Br2HgLi2O in Cmc21
functional: r²SCAN+rVV10
remark: without LO-TO splitting
top optical phonon: 586 cm-1

Ge2PdSe4 in P2/m
functional: r²SCAN+rVV10
remark: without LO-TO splitting
top optical phonon: 315 cm-1

NaLi(BF4)2 in P-4
functional: r²SCAN+rVV10
remark: without LO-TO splitting
top optical phonon: 1141 cm-1

elpasolite AlF6K2Li
functional: r²SCAN+rVV10
remark: without LO-TO splitting
top optical phonon: 578 cm-1

Tl2Ge2Te3 in C2
functional: r²SCAN+rVV10
remark: without LO-TO splitting
top optical phonon: 175 cm-1

Ag2KS4Sb in I-42m
functional: r²SCAN+rVV10
remark: without LO-TO splitting
top optical phonon: 378 cm-1

B2BeS4 in P42/m
functional: r²SCAN
remark: without LO-TO splitting
top optical phonon: 970 cm-1

Cl4ISc in C2/m
functional: r²SCAN+rVV10
remark: without LO-TO splitting
top optical phonon: 313 cm-1

As4Ga2Sr3 in C2/c
functional: r²SCAN
remark: without LO-TO splitting
top optical phonon: 238 cm-1

YCoO3 in Pnma
functional: r²SCAN
remark: without LO-TO splitting
top optical phonon: 652 cm-1

BNaO7P2 in Pcca
functional: r²SCAN+rVV10
remark: without LO-TO splitting
top optical phonon: 1311 cm-1

Ag3S2Tl in C2/m
functional: r²SCAN
remark: without LO-TO splitting
top optical phonon: 276 cm-1

lanthanum sulfide bromide (LaSBr) in Pmn21
functional: PBE
remark: without LO-TO splitting
top optical phonon: 251 cm-1

Cs3F12Ga2KLi2 in P-4m2
functional: r²SCAN
remark: without LO-TO splitting
top optical phonon: 514 cm-1

O6RbScSe2 in P63mc
functional: r²SCAN
remark: without LO-TO splitting
top optical phonon: 920 cm-1

Be2SnF6 in C2
functional: r²SCAN+rVV10
remark: without LO-TO splitting
top optical phonon: 877 cm-1